First-principles data

HfZrNbAu [P4mm] | r2SCAN meta-GGA | electron occupation of the 5d subshell per hafnium atom 3.0 | mean energy of the filled hafnium 5d states measured from the Fermi level -1.87 eV | electron occupation of the 4d subshell per zirconium atom 3.1 | mean energy of the filled zirconium 4d states measured from the Fermi level -1.69 eV | electron occupation of the 4d subshell per niobium atom 4.4 | mean energy of the filled niobium 4d states measured from the Fermi level -1.35 eV
La2Pt3Zn4Ga [P-4m2] | r2SCAN meta-GGA | electron occupation of the 3d subshell per zinc atom 9.9 | mean energy of the filled zinc 3d states measured from the Fermi level -7.42 eV | electron occupation of the 4s subshell per gallium atom 1.4 | mean energy of the filled gallium 4s states measured from the Fermi level -6.50 eV | electron occupation of the 4p subshell per gallium atom 2.7 | mean energy of the filled gallium 4p states measured from the Fermi level -2.96 eV
PuGa4 [Imma] | r2SCAN meta-GGA | plasma frequency 2.27 eV | root-mean-square Fermi velocity 2.85 ×10⁵ m/s | ρ0λ product 30.7 ×10⁻¹⁶ Ω m² | minimum plasma frequency 1.91 eV | largest principal plasma frequency 2.62 eV | ρλ along the most favorable axis 23.7 ×10⁻¹⁶ Ω m²
K3Cr2Br9 [P6_3/m] | r2SCAN+U+rVV10 | net magnetization 0.00 Bohr magnetons per atom
Rh2InP [Pmmn] | r2SCAN meta-GGA | Bader volume averaged over Rh sites 16.8 Å³ | Bader volume averaged over In sites 18.9 Å³ | Bader volume averaged over P sites 12.9 Å³
Zr5Al [P-62m] | r2SCAN meta-GGA | electron occupation of the 4d subshell per zirconium atom 3.1 | mean energy of the filled zirconium 4d states measured from the Fermi level -1.50 eV | electron occupation of the 3p subshell per aluminum atom 2.4 | mean energy of the filled aluminum 3p states measured from the Fermi level -2.32 eV
SrHfO3 [R-3] | r2SCAN meta-GGA | shear modulus 54.3 GPa | Young's modulus (Y) 143 GPa | Poisson's ratio 0.31 | ρ 7.05 g/cm³ | hydrostatic bulk modulus 123 GPa | universal anisotropic index 0.70 [measured: SrHfO3 (orthorhombic perovskite, Pnma): shear modulus 87.9 GPa (ceramic, 298 K, 91% dense, ultrasonic pulse-echo); SrHfO3 (perovskite): density 7.74 g/cm³ (from unit-cell volume); SrHfO3 (perovskite, Pnma): Young's modulus 220 GPa (polycrystal, 91% dense)]
Cu2PtF6 [C2/c] | r2SCAN+rVV10 | shear modulus 19.5 GPa | Young's modulus (Y) 53.0 GPa | Poisson's ratio 0.36 | ρ 6.52 g/cm³ | hydrostatic bulk modulus 57.4 GPa | universal anisotropic index 3.7